Q: What does PET-OMAD-S (machine-learned potential) give for MgPb4Te2S2Se (space group C2/m, No. 12)?
A: The θD from the mean sound velocity is 193.9 K.

Q: What does PBEsol give for the Ag-Zn-In compound Ag2ZnIn (space group I-4m2, No. 119)?
A: The θD from the mean sound velocity is 189.8 K.

Q: What does PBEsol give for BaMgOS (space group P63mc)?
A: The θD from the mean sound velocity is 297.6 K.

Q: What does PBEsol give for TaW2MoAs4 (space group Pmm2)?
A: The θD from the mean sound velocity is 400.7 K.

Q: What does PBEsol give for Cd5ZnS5Se (space group P3m1, No. 156)?
A: The θD from the mean sound velocity is 224.3 K.

Q: What does PBEsol give for Li2Sr2PBi (space group P-6m2, No. 187)?
A: The θD from the mean sound velocity is 281.3 K.

Task: estimate the PET-MAD-S 1.6 (machine-learned potential) result for KGaF3 (space group P-1).
Answer: θD from the mean sound velocity 249.2 K

Q: What does PBEsol give for the lead iron sulfide PbFe2S4 (space group I4/m, No. 87)?
A: The θD from the mean sound velocity is 182.1 K.

Task: estimate the PBEsol result for CdZn4SSe4 (space group I-4m2).
Answer: θD from the mean sound velocity 260.6 K

Task: estimate the PBEsol result for W7Ru (space group C2/m).
Answer: θD from the mean sound velocity 372.7 K

Task: estimate the GAM result for Ca2BiIO6 (space group R3).
Answer: θD from the mean sound velocity 301.9 K

Q: What does PBEsol give for the tantalum niobium nitride Ta5NbN6 (space group Imm2, No. 44)?
A: The θD from the mean sound velocity is 562.2 K.